| Crystal | Symmetry | Method | Remark | Formation energy [eV/atom] |
|---|---|---|---|---|
| HgCdSSe | P63mc, hexagonal | AM05 | - | -0.36 |
| SrAg4P2 | R-3m, rhombohedral | DFT-PBEsol | - | -0.30 |
| Ti2C | R-3m, rhombohedral | DFT-r2SCAN | - | -0.77 |
| YInGaAlN4 | Pm, monoclinic | DFT-PBEsol | - | -0.80 |
| SrSnSe2 | R-3m, rhombohedral | DFT-HSE06 | doubtful: it includes the strain energy of another functional's geometry | -1.28 |
| InGa2PSb2 | P3m1, trigonal | PBEsol+D3(BJ) | doubtful: it includes the strain energy of another functional's geometry | -0.02 |
| AgGeBi | P3m1, trigonal | PET-OMat-S (machine-learned potential) | - | 0.23 |
| Rb3YI6 | R-3, rhombohedral | DFT-r2SCAN | - | -1.85 |
| Pb4MgS3Se2 | I4mm, tetragonal | DFT-r2SCAN | - | -0.81 |
| Sr4HfGe3O12 | P-1, triclinic | DFT-PBEsol | - | -2.61 |
| Ni2PdCu3P6 | R-3, rhombohedral | mBEEF | - | -0.09 |
| Pb3Zn2S2Te3 | Cm, monoclinic | DFT-r2SCAN | - | -0.50 |